Computed values

Q: What does r2SCAN meta-GGA give for an O vacancy with 2 N in place of 2 O beside it near the interface of Al2O3 on As-terminated In0.5Ga0.5As(001) (1.0 Å into the amorphous Al2O3 from interface 1, the upper As-terminated (001) face of In0.5Ga0.5As against Al2O3) (remark: one site in one model; shallow levels aren't counted; includes a wider rearrangement of the stack; its depth differs with its charge)?
A: The charge state stable throughout the band gap of In$_{0.5}$Ga$_{0.5}$As is 0.00 e.